Calculated properties

According to a learned potential, quasi-harmonic to first order, on a structure that the potential relaxed and DFT didn't, TaSi2 (space group P6222, hexagonal) has an αL (directional avg., 300 K, ML potential) of 7.0 ppm/K, an average coefficient of linear thermal expansion between 300 and 1000 K from a machine-learned interatomic potential of 7.7 ppm/K, an average Grüneisen parameter at 300 K from a machine-learning potential of 1.60, a constant-volume temperature derivative of pressure at 300 K from a machine-learned force field of 4.00 MPa/K, an a-axis CTE at 300 K (MLIP) of 7.1 ppm/K and a coefficient of thermal expansion in the b direction at 300 K calculated with a machine learning interatomic potential of 7.1 ppm/K. In experiments on TaSi2 (P6222), the linear thermal expansion coefficient is 8.9 10⁻⁶/K (293 to 1273 K) and the linear thermal expansion coefficient is 8.9 10⁻⁶/K (hexagonal, in the basal plane, 293 to 1273 K). At the DFT-r2SCAN level, Mg6AgZn3 (space group P63mc, hexagonal) shows a B0 of 54 GPa. At the r2SCAN+U level, MnTcO3 (space group Pnma) shows a largest atomic magnetic moment of 4.17 μ_B, a net magnetization of 0.00 T and an E(lowest non-FM order) − E(FM) of -152 meV per magnetic atom. At the PET-OMAD, anharmonic (SCPH), on a structure that the potential relaxed and DFT didn't level, AlSi2As (space group R3m) (temperature: 300) shows a degree of anharmonicity σ at 300 K from SCPH with a machine-learning interatomic potential, neglecting zero-point vibrations of 0.17. At the r2SCANh level, Ge5Si (space group Pbam, orthorhombic) shows a V/N of 22.7 Å3/atom. At the DFT-r2SCAN level, the Mn2FeB4(141) surface (space group Immm, orthorhombic) shows a surface formation energy of 2.27 J m-2. According to r2SCAN+rVV10, the (100) surface of OF2 (space group Aea2) has a surface formation energy of 0.09 J m-2. According to r2SCAN+rVV10, MgZnGe2As4 (space group C2, monoclinic) has a net magnetic moment μ of 0.00 μB per atom.